Within r2SCAN, Ga2PSb (space group P3m1) is found to have a lattice constant a of 4.081 Å and a lattice constant c of 6.762 Å.
Within PBE, a Cd_Al center (site 1 of 3) in Al4CoNi3 (space group Fmmm) (with 6.25% cadmium) is found to have a lattice constant a of 5.776 Å, a lattice constant b of 8.226 Å, a lattice constant c of 16.47 Å, a mean distance from the doped site to its 8 nearest neighbours of 2.620 Å and a change in volume per atom of 1.924 %.
Within PBE, BiLa4Sb (space group I4mm) is found to have a lattice constant a of 4.686 Å and a lattice constant c of 18.41 Å.
Within PBEsol, a Ga_Cd center (next to 1 S and 3 Se) in Cd2SSe (space group P3m1) (1 in every 18 substituted) is found to have a lattice constant a of 4.212 Å, a lattice constant c of 6.895 Å, a mean distance from the doped site to its 4 nearest neighbours of 2.433 Å and a change in volume per atom of -0.197 %.